Computed values

When [Sb(C₆H₅O₇)(OH)₃]⁻(aq) (octahedral, singlet, ligand bound by 1 alcohol O and 2 carboxyl O, protonated at carboxyl O; ligand, in any protonation state: citrate) is calculated with B3LYP-D4/C-PCM with 12 explicit outer waters, the average antimony–alcohol O bond length is 2.016 Å, the avg. d(Sb–O_carboxyl) is 2.119 Å, the mean Sb–O(hydroxo) distance is 1.965 Å, the number of solute–outer water hydrogen bonds with the solute as donor is 3 and the number of hydrogen bonds accepted from outer-sphere water molecules is 8.